HSE06 hybrid DFT gives a Bi-for-Se substitution (site 4 of 4) in ordered In$_{0.25}$Ga$_{0.75}$Se in P3m1 (1 of 16 replaced) (remark: doubtful) a net spin magnetic moment per cell of 0.500 μ_B and a highest spin magnetic moment among all atomic sites of 0.222 μ_B.